Mg2La3In (space group C2/m) / vdW-DF3-opt1 / density of states within about 0.4 eV of the Fermi energy: 1.015 states/eV per atom
Mn2FePt2Ni7 intermetallic (space group Cmmm, #65), neutral nickel on the manganese site (Ni_Mn), 24-atom supercell, referenced to the pure elements / DFT-PBEsol / defect formation energy: 0.70 eV